Computed values

| crystal | symmetry | system | experiment | method | remark | result |
|---|---|---|---|---|---|---|
| InSbSe3 | R3m | sheet, 1 layer | - | PBE+D3(BJ) | doubtful | ionization energy 5.28 eV |
| LaYGeI2 | No. 160 | - | - | DFT (r2SCAN) | - | computed band gap 0.48 eV |
| Ge3C2 | No. 8 | - | - | SCAN | - | density of electronic states g(E) within roughly 0.4 eV on either side of the Fermi level 0.193 states/eV per atom |
| Ba2SrP2O8 | No. 166 | - | - | PBE0 | - | computed largest gap near EF 8.063 eV; computed energy separation between the highest filled and lowest empty states 8.063 eV |
| Li4Al3GaC4 | P-43m | - | - | r2SCAN+D3(BJ) | - | me* 0.32 mₑ |
| (10-10) wurtzite ZnS surface | No. 186 | 9.7 Å film | ZnS (cubic, F-43m): electron affinity 3.9 eV (298 K) | hybrid DFT (HSE06) | - | CBM depth below vacuum 2.89 eV |
| (11-20) ordered Ga0.75Al0.25As surface | No. 156 | 6.0 Å film | - | DFT-PBEsol | - | surface energy σ 0.68 J/m^2 |
| (11-20) SnSi2Ge3 surface | No. 156 | 8.0 Å film, hydrogen-capped | - | WC | - | computed min. direct gap 1.177 eV |
| (101) Th2Cu surface | No. 140 | 6.7 Å film | bulk Th2Cu (I4/mcm): band gap 0 eV (a metal, no gap) | DFT (r2SCAN) | - | computed band gap 0.00 eV |
| TiPdSi2 | No. 11 | - | - | DFT-PBEsol | - | separation of the closest pair of atoms 2.330 Å |
| LuTaO4 | No. 7 | - | - | hybrid DFT (HSE06) | - | computed band gap 5.32 eV |
| BiBr3 | No. 12 | 2D sheet, 2 layers | - | PBEsol+D3(BJ) | - | me* 0.49 mₑ |
| ordered Mg0.25Zn0.75SiN2 | No. 1 | - | - | DFT-PBEsol | - | mean atomic volume 10.4 A^3/atom |
| Ta5NbC3N3 | No. 38 | - | - | PET-OMAD-S (machine-learned potential) | - | bulk modulus 280 GPa |
| (11-20) ordered Cd0.5Hg0.5Se0.25Te0.75 surface | No. 160 | 4.6 Å film | - | r2SCAN+D3(BJ) | doubtful: it includes the strain energy of another functional's geometry | surface energy σ 0.27 J/m^2 |
| (10-10) anti-CdI2-type Ti2O surface | No. 164 | 12.8 Å film | - | DFT-PBEsol | - | computed band gap 0.00 eV |